Calculated properties

a-InGaZnO4 (cooling rate 270 K/ps), In atom (with a share of the trapped electrons; neighbours O at 2.09, 2.13 and 2.36 Å; nearest metal In at 2.74 Å; 2.5 Å from the defect) at an O vacancy holding one H (charge -1; as H on metal; the missing O was bonded to 2 In and 2 Zn; nearest metals Zn at 1.9 Å, In at 2.0 Å, In at 2.5 Å, Zn at 2.8 Å and In at 3.5 Å)
functional: LAK on r²SCAN geometries
remark: such values missed their lab check, which had only other elements; a learned potential made the glass; metals trap two of the electrons, and in HSE06 such forms are almost never as stable as charge +1; includes a lasting rearrangement of the glass
quadrupole coupling C_Q of ¹¹⁵In: -416 MHz
field-gradient asymmetry η: 0.79